Simulation summary

crystal & space group & system & theory & remark & result \\
\hline
bulk LaCl3 & P63/m & etch reaction LaCl3(s) + 2 CH3COOH(g) → LaCl(CH3COO)2(g) + 2 HCl(g) & HSE06-D3(BJ)//r2SCAN+rVV10 & only r2SCAN+rVV10 has a lab check's verdict & total reaction energy per atom removed 3.29 eV \\
loss of one Br atom from adsorbed MoBr4 to the Mo(110) surface, leaving MoBr3* and Br*, at a C2H5 precoverage of 3.6 per nm² & - & 1.12 nm² surface supercell & rev-vdW-DF2 & the saddle has no imaginary mode on a rigid slab; an earlier saddle may be higher; further bonds break past the saddle & Mo–Br distance in the transition state, breaking bond 3.42 Å; transition-state net Bader charge of the adsorbate -1.58 e; ΔE_ZPE‡ for the forward reaction -0.01 eV \\
the gas-phase reaction CoCp2 + Si(OH)3(Si(OH)3) → Co(Si(OH)3)Cp + Si(OH)3(cyclo[CHCHCHCHCH]) & - & second reactant: a molecular model of an oxygen vacancy, which is an Si-Si bond; surface modeled: silica & ωB97X-D3(BJ) & - & r_Si–C (new bond in product 2) 1.88 Å; Mayer's bond order for the new silicon-carbon bond in the second-listed product 0.95; q_Hirshfeld(Si) in product 2 0.52 e \\
m-hafnium oxide & - & Li interstitial defect next to an In-for-Hf substitution, charge state -1, total spin 1/2, approximate point group C1 & r2SCAN on HSE06 geometries & this charge is never the stable one & net unpaired spin on all hafnium atoms combined 0.64 electrons; net unpaired spin on all indium atoms combined 0.00 electrons; net unpaired spin on all lithium atoms combined 0.01 electrons; net unpaired spin on all oxygen atoms combined 0.35 electrons \\